BaIn4Ge3 (space group P4/mmm) was studied in DFT (PBE), where its electronic density of states near the Fermi level (within about 0.2 eV) equals 0.497 states/eV per atom.